DFT results

When zirconium nickel germanide (Zr₄NiGe) (space group I422, No. 97) is calculated with DFT-PBEsol (remark: without LO-TO splitting), the top optical phonon is 253 cm⁻¹.
We ran DFT (LDA) on scandium tin telluride (ScSnTe) (space group P4/nmm, No. 129) (remark: without LO-TO splitting) and found that its top optical phonon is 203 cm⁻¹.
When Mo₅PtAl₂ intermetallic (space group P4̄m2, No. 115) is calculated with EAM (force field), the lowest optical phonon at the zone centre (negative if imaginary) is 104.9 cm⁻¹.
We ran DFT-r2SCAN on calcium palladium aluminum germanide (CaPdAlGe) (space group R3m, No. 160) and found that its density of states within about 0.2 eV of the Fermi level is 0.509 states/eV per atom, its mean Fermi velocity is 5.190 10⁵ m/s, its Drude plasma energy (mean over directions) is 4.702 eV, its Drude plasma energy (in the basal plane) is 4.913 eV, its Drude plasma energy (along c) is 4.248 eV and its resistivity times mean free path, ρλ (mean over directions) is 13.64 10⁻¹⁶ Ω m².
We ran DFT-r2SCAN on LaRhAsO (space group P4/nmm, No. 129) and found that its resistivity from phonons at 300 K (in the basal plane) is 55.59 μΩ cm, its resistivity from phonons at 300 K (along c) is 13970 μΩ cm, its electron-phonon coupling constant λ is 1.222 and its electrons' mean free path at 300 K is 2.947 nm.
We ran DFT (LDA) on ScAl₄Sb₂P₃ (space group P1, No. 1) and found that its mean electron mass is 0.54 electron masses.
When Ga₂STe₂ (space group Imm2, No. 44) is calculated with PET-OMAD-S (machine-learned potential), the bulk modulus is 25 GPa.
We ran r2SCAN-L on Al₄P₃Bi (space group R3m, No. 160) and found that its volume is 22.8 Å³ per atom.
We ran DFT-PBEsol on Ga₅AsSb₄ (space group Cm, No. 8) (on the lattice of In5AsSb4) (remark: without LO-TO splitting) and found that its top optical phonon is 181 cm⁻¹.
We ran DFT-PBEsol on TiMo₂ intermetallic (space group Fd3̄m, No. 227) and found that its resistivity at 300 K is 14.2 μΩ cm.
We ran OFR2 on ReIr₅ intermetallic (space group Cmmm, No. 65) (+3% biaxial strain in the (001) plane) and found that its density of states within about 0.2 eV of the Fermi level is 0.818 states/eV per atom, its energy relative to the unstrained cell is 48.63 meV/atom and its mean in-plane stress, positive in tension is 17.53 GPa.
When RbZnAs (space group P63/mmc) is calculated with vdW-DF-cx, the energy of formation is -0.48 eV per atom.
We ran DD-PBE0+SOC on Na4BeAs2 (space group R-3m) and found that its theoretical band gap is 1.54 eV.
When copper cadmium gallium sulfide (CuCdGaS₃) (space group Cm, No. 8) is calculated with DFT-r2SCAN (remark: doubtful), the hole mass (harmonic mean over directions) is 0.397 m_e.
When barium calcium telluride (Ba₂CaTe₃) (space group P3̄m1, No. 164) is calculated with DD-RSH-CAM, the theoretical band gap is 2.57 eV.
When BaZnGaSn₂ intermetallic (space group I4̄m2, No. 119) is calculated with DFT-r2SCAN, the energy of formation is -0.43 eV per atom.